Simulation summary

Calculations on MgAlSi (Pnma) with PBEsol yield an E_f of -0.07 eV/atom. Calculations on the rubidium gadolinium sulfide RbGdS2 (#166) with r²SCAN+rVV10 yield a net magnetization of 0.00 μ_B/atom. Calculations on GaZr2GeTe2 (P-4m2) with PBEsol yield a ρ(300 K) of 20.6 micro-ohm cm. With r2SCAN, we obtain for NaN3 (sodium azide) (#127) an average volume per atom of 13.0 Å3/atom. With r²SCAN+D4, we obtain for Li2BiSeBr3 (R3m) a volumetric mass density of 4.57 g/cm³ and an energy above the lowest-energy combination of other phases of 30 meV per atom. Calculations on SnSbSe2Cl (#160) with r²SCAN+rVV10 yield an E_f of -0.55 eV/atom. Calculations on the zinc aluminum zirconium nitride ZnAl3ZrN5 (#160) with r²SCAN+rVV10 yield an average volume per atom of 11.1 Å3/atom. Calculations on CsAlH4 (I41/amd) with r²SCAN+rVV10 yield an average volume per atom of 18.3 Å3/atom. With r2SCAN, we obtain for LiMgBe4 intermetallic (#216) an E_f of 0.07 eV/atom. Calculations on RhO(OH) (R3m) with r²SCAN+D4 yield an average volume per atom of 9.2 Å3/atom. Calculations on Rb2Au3 intermetallic (#212) with r2SCAN yield a net magnetization of 0.00 μ_B/atom. Calculations on the copper niobium oxide CuNbO3 (#161) with r2SCAN yield a net magnetization of 0.00 μ_B/atom. With a calculation of effective masses (r²SCAN on HSE06's structure, without spin-orbit coupling), we obtain for LuAsO4 (lutetium arsenate) (#141) a lowest hole effective mass in any crystal direction of 2.88 m_e, a maximum eigenvalue of the hole effective-mass tensor of 5.30 m_e, a splitting between the top two valence bands at the VBM of 0.24 eV, a smallest vertical gap to the next band up among states near the conduction band edge of 2.06 eV and a minimum energy spacing between the highest and second-highest valence bands near the band edge of 0.00 eV. Calculations on NbOBrF (#44) with r²SCAN+rVV10, at 0 K, by one route yield a spontaneous polarization of 25.0 μC/cm². With r2SCAN, we obtain for the sodium niobium molybdenum oxide NaNbMoO6 (#4) a volumetric mass density of 4.43 g/cm³, an energy above the lowest-energy combination of other phases of 42 meV per atom and an E_coh of 5.79 eV/atom. With r2SCAN, we obtain for antiperovskite Y3InC an average volume per atom of 23.8 Å3/atom. With HSE06, we obtain for Nowotny–Juza lithium zinc arsenide a computed smallest direct band-gap energy E_g,dir of 1.66 eV. In experiments on it, the band gap is 1.51 eV. With r2SCAN, we obtain for PtSiS (Pca21) a volumetric mass density of 8.65 g/cm³, an energy above the lowest-energy combination of other phases of -66 meV per atom and an E_coh of 5.26 eV/atom. With time-dependent LDA, we obtain for the tantalum platinum silicide TaPt5Si (#123) a position of the main maximum of −Im(1/ε) in TD-DFT of 27.8 eV. Calculations on Be2Sb2O5 (#15) with r2SCAN yield a clamped-ion dielectric permittivity ε(∞) of 5.27, a minimum optical phonon frequency at q = 0 of -205 cm^-1 and a max. Gamma-point phonon frequency (incl. LO/TO splitting) of 1011 cm^-1. With r²SCAN+rVV10, we obtain for BiSBr (bismuth sulfobromide) (#12) a net magnetization of 0.00 μ_B/atom. Calculations on BaCu2SnS4 (P3121) with r2SCAN yield an average electron effective mass of 0.19 m_e. Calculations on Li2CaSiO4 (lithium calcium silicate) (#121) with r²SCAN, for one domain at 0 K yield a magnitude of the longitudinal piezoelectric coefficient d_33 along c of 0.0 pC/N. Calculations on the lead dysprosium tantalum oxide Pb2DyTaO6 (#5) with PBEsol, an upper bound yield an energy gain from the polar distortion of 3.0 meV per atom and a polarisation switching energy barrier E_b of 3.0 meV per atom.